DFT results

r2SCAN run on triclinic InGa₃Al₂As₂Sb₄ (P1, no. 1) finished: heat of formation = -0.31 eV atom⁻¹
HSE06 run on cubic lanthanum lutetium aluminum oxide (LaLu₃Al₄O₁₂) (Im3̄m, no. 229) finished: heat of formation = -3.28 eV atom⁻¹
PET-MAD-S 1.6 (machine-learned potential) run on orthorhombic intermetallic Ca₃ZnCd₃ (Imm2, no. 44) finished: heat of formation = -0.32 eV atom⁻¹
r2SCAN run on Ti2CoGa (P4/mmm) finished: heat of formation = -0.36 eV atom⁻¹
r2SCAN run on Sc4Tl3InSe8 (R-3m) finished: heat of formation = -1.44 eV atom⁻¹
r2SCAN run on Pd9GaSn2 (P4/mmm) finished: heat of formation = -0.48 eV atom⁻¹
LDA run on monoclinic Cs₂Al₂P₂S (C2/m, no. 12) (remark: doubtful: it includes the strain energy of another functional's geometry) finished: heat of formation = -0.87 eV atom⁻¹
LDA run on trigonal hafnium niobium carbide (Hf₂NbC₃) (P3̄m1, no. 164) (remark: doubtful: it includes the strain energy of another functional's geometry) finished: heat of formation = -0.91 eV atom⁻¹
LDA run on monoclinic BiSb₃Se₄Te₂ (Cm, no. 8), sheet, 1 ML (remark: doubtful: it includes the strain energy of another functional's geometry) finished: heat of formation = -0.12 eV atom⁻¹
r²SCAN+rVV10 run on monoclinic intermetallic Rb₄CdZnSn₂ (C2/m, no. 12) (remark: doubtful: it includes the strain energy of another functional's geometry) finished: heat of formation = -0.25 eV atom⁻¹
r2SCAN run on Ti2BiSb (P21) finished: heat of formation = -0.35 eV atom⁻¹
SevenNet-l3i5 (machine-learned potential) run on BaAg2GeSe4 (I-42m) finished: heat of formation = -0.73 eV atom⁻¹
r2SCAN run on In3Ga3P2SbAs3 (P1) finished: heat of formation = -0.35 eV atom⁻¹
SG4 run on tetragonal zirconium zinc antimonide (Zr₄ZnSb) (P4/mcc, no. 124) (remark: doubtful: it includes the strain energy of another functional's geometry) finished: heat of formation = -0.41 eV atom⁻¹
r2SCAN run on tetragonal intermetallic ScRu₄Sn₆ (I4̄2m, no. 121) finished: heat of formation = -0.26 eV atom⁻¹
PBEsol run on Hf4AlP (P4/mcc) finished: heat of formation = -0.69 eV atom⁻¹
SOGGA run on orthorhombic intermetallic Hf₂ZrIn₃ (Cmmm, no. 65) (remark: doubtful: it includes the strain energy of another functional's geometry) finished: heat of formation = -0.30 eV atom⁻¹
HSE06 run on monoclinic palladium gold telluride (Pd₈Au₂Te) (C2/m, no. 12) (remark: doubtful: it includes the strain energy of another functional's geometry) finished: heat of formation = -0.25 eV atom⁻¹
r²SCAN+rVV10 run on orthorhombic calcium copper oxide (CaCu₃O₄) (Cmmm, no. 65) finished: heat of formation = -1.37 eV atom⁻¹
LAK run on SrCaPdNiAs4 (P1) (remark: doubtful: it includes the strain energy of another functional's geometry) finished: heat of formation = -0.65 eV atom⁻¹
rVV10 run on NaLiPbGeCl6 (R3) (remark: doubtful: it includes the strain energy of another functional's geometry) finished: heat of formation = -1.50 eV atom⁻¹
SevenNet-l3i5+D3(BJ) (machine-learned potential) run on monoclinic In₂Se₃S₂ (Cm, no. 8) finished: heat of formation = -0.29 eV atom⁻¹
r²SCAN+SOC run on monoclinic CsC₂N₅ (C2/c, no. 15) (remark: doubtful: it includes the strain energy of another functional's geometry) finished: heat of formation = 0.02 eV atom⁻¹
HSE06 run on YbPdPb (P-62m) (remark: doubtful: it includes the strain energy of another functional's geometry) finished: heat of formation = -0.73 eV atom⁻¹